r²SCAN+rVV10 run on Hf2Au3Cu in No. 99, (110) surface plane, slab thickness = 7.4 Å finished: work function = 4.5 eV
AM05 run on Sc2Pd2Ga in No. 71, (100) surface plane, slab thickness = 4.3 Å finished: density of states within about 0.2 eV of the Fermi level = 0.832 states/eV per atom
r²SCAN+rVV10 run on HfIrRhNi in Pmmm, neutral Ni-on-Ir antisite, 32-atom cell, from the pure elements finished: formation energy = 0.5 eV
optB88-vdW run on Sc2PdCu in Fm-3m finished: density of states within about 0.4 eV of the Fermi level = 0.776 states/eV per atom
HSE06 hybrid DFT run on Ti5In4Ga in P4/mmm, (110) surface, 4.1 Å film (remark: doubtful: it includes the strain energy of another functional's geometry) finished: surface energy = 1.5 J/m²
r2SCAN meta-GGA run on BaAsF in C2/m, (010) surface, 6.7 Å film finished: ionization energy = 2.6 eV
HSE06+D3(BJ) run on Zr2Pt2SSe7 in P3m1, Sb substituting for Se (site 3 of 7), 1 in 21 finished: substitution energy = 2.6 eV
HSE06 hybrid DFT run on ScHfCo4 in No. 216, Vac_Co^{0}, 24-atom host supercell finished: density of states within about 0.4 eV of the Fermi level = 0.405 states/eV per atom, spin polarisation near the Fermi level = 4.08 %, net spin moment of the cell = 17.61 μB, largest spin moment on one atom = 1.807 μB